| crystal | symmetry | case | method | remark | result |
|---|---|---|---|---|---|
| GaZn2La4 | R-3m | - | PET-MAD-S 1.6 (machine-learned potential) | - | elastic constant C44 8.12 GPa; Poisson's ratio (Hill average) 0.389; longitudinal speed of sound in a polycrystal 2.669 km/s; transverse speed of sound in a polycrystal 1.138 km/s; elastic Debye temperature 124.3 K |
| Al2Co4RuCr | R-3m | - | SevenNet-0 (machine-learned potential) | - | elastic constant C44 41.54 GPa; Poisson's ratio (Hill average) 0.396; longitudinal speed of sound in a polycrystal 6.032 km/s; transverse speed of sound in a polycrystal 2.506 km/s; elastic Debye temperature 369.9 K |
| AlRh2Ti | Fm-3m | on the lattice of TiCo2Al | PBEsol | - | elastic constant C44 167.0 GPa; Poisson's ratio (Hill average) 0.424 |
| CsPO2 | P3_121 | - | SevenNet-0 (machine-learned potential) | - | elastic constant C44 1.77 GPa; Poisson's ratio (Hill average) 0.373; longitudinal speed of sound in a polycrystal 1.968 km/s; transverse speed of sound in a polycrystal 0.884 km/s; elastic Debye temperature 96.67 K |
| CoIrFe4Ge2 | P-4m2 | - | MACE-MPA-0 (machine-learned potential) | - | elastic constant C44 110.0 GPa; Poisson's ratio (Hill average) 0.348; longitudinal speed of sound in a polycrystal 5.367 km/s; transverse speed of sound in a polycrystal 2.592 km/s; elastic Debye temperature 373.5 K |
| Bi2CF2 | P-3m1 | on the lattice of Y2CF2 | r2SCAN | - | elastic constant C44 68.92 GPa; Poisson's ratio (Hill average) 0.385; longitudinal speed of sound in a polycrystal 4.801 km/s; transverse speed of sound in a polycrystal 2.073 km/s; elastic Debye temperature 284.7 K |
| Sn2AuPd9 | P4/mmm | - | PET-OMat-S (machine-learned potential) | - | elastic constant C44 60.51 GPa; Poisson's ratio (Hill average) 0.375; longitudinal speed of sound in a polycrystal 4.123 km/s; transverse speed of sound in a polycrystal 1.845 km/s; elastic Debye temperature 244.5 K |
| Hg3Cd3SSe5 | P3m1 | - | PET-OMat-S (machine-learned potential) | - | elastic constant C44 13.26 GPa; Poisson's ratio (Hill average) 0.348; longitudinal speed of sound in a polycrystal 3.174 km/s; transverse speed of sound in a polycrystal 1.534 km/s; elastic Debye temperature 165.7 K |
| CuCoTi2 | P4/mmm | - | EAM (force field) | - | elastic constant C44 87.70 GPa; Poisson's ratio (Hill average) 0.377; longitudinal speed of sound in a polycrystal 5.112 km/s; transverse speed of sound in a polycrystal 2.269 km/s; elastic Debye temperature 313.0 K |
| Na2CsPO4 | I-42m | on the lattice of CsNa2VO4 | PET-MAD-S 1.6 (machine-learned potential) | - | elastic constant C44 11.44 GPa; Poisson's ratio (Hill average) 0.300; longitudinal speed of sound in a polycrystal 4.079 km/s; transverse speed of sound in a polycrystal 2.181 km/s; elastic Debye temperature 284.1 K |
| Pd18Ta2Cd3Zn | I4mm | - | PET-OMAD-S (machine-learned potential) | - | elastic constant C44 83.07 GPa; Poisson's ratio (Hill average) 0.339; longitudinal speed of sound in a polycrystal 4.575 km/s; transverse speed of sound in a polycrystal 2.256 km/s; elastic Debye temperature 305.0 K |
| BiHfSr2O6 | R3 | - | SevenNet-l3i5 (machine-learned potential) | - | elastic constant C44 62.38 GPa; Poisson's ratio (Hill average) 0.296; longitudinal speed of sound in a polycrystal 5.252 km/s; transverse speed of sound in a polycrystal 2.825 km/s; elastic Debye temperature 379.9 K |
| IrCuHgGa | I-4m2 | - | PET-MAD-S 1.6 (machine-learned potential) | doubtful: it relaxed to a cell whose proportions differ from the given one's by over 8% | elastic constant C44 17.55 GPa; Poisson's ratio (Hill average) 0.448; longitudinal speed of sound in a polycrystal 3.537 km/s; transverse speed of sound in a polycrystal 1.084 km/s; elastic Debye temperature 148.4 K |
| Al6Cu3Co | P3m1 | - | PET-OMat-S (machine-learned potential) | - | elastic constant C44 63.73 GPa; Poisson's ratio (Hill average) 0.248; longitudinal speed of sound in a polycrystal 6.543 km/s; transverse speed of sound in a polycrystal 3.785 km/s; elastic Debye temperature 513.0 K |
| ZnCd3S2Te2 | R3m | - | Stillinger-Weber (force field) | - | elastic constant C44 26.71 GPa; Poisson's ratio (Hill average) 0.280; longitudinal speed of sound in a polycrystal 4.098 km/s; transverse speed of sound in a polycrystal 2.264 km/s; elastic Debye temperature 248.0 K |
| Nb6V7 | R-3m | - | PET-OMat-S (machine-learned potential) | - | elastic constant C44 49.02 GPa; Poisson's ratio (Hill average) 0.373; longitudinal speed of sound in a polycrystal 5.574 km/s; transverse speed of sound in a polycrystal 2.506 km/s; elastic Debye temperature 334.4 K |